According to optB86b-vdW, a 4-monolayer-thick MoSe2 film stacked AbA/BcB/CbC/BaB from bottom to top (registry given bottom first, anions in caps) (remark: not checked against measurements) has a lattice constant (fixed at the lone layer's) of 3.291 Å, an interlayer binding energy (per interface) of 25.10 meV/Å², an electrostatic potential step (vacuum above minus below) of -105.0 mV and an out-of-plane 2D polarization (positive upward) of -0.930 pC/m.
According to optB86b-vdW, a 5-layer stack of MoS2 in AbA BcB CaC BcB CaC stacking (registry given bottom first, anions in caps) (remark: not checked against measurements) has a lattice constant (fixed at the lone layer's) of 3.161 Å, an interlayer binding energy (per interface) of 25.23 meV/Å², an electrostatic potential step (vacuum above minus below) of -119.3 mV and an out-of-plane 2D polarization (positive upward) of -1.056 pC/m.
According to r2SCAN+rVV10, a WSe2 multilayer (N = 4) with the atomic-plane sequence AbA CaC AbA BcB (registry given bottom first, anions in caps) has a lattice constant (fixed at the lone layer's) of 3.303 Å, an electrostatic potential step (vacuum above minus below) of -48.1 mV and an out-of-plane 2D polarization (positive upward) of -0.426 pC/m.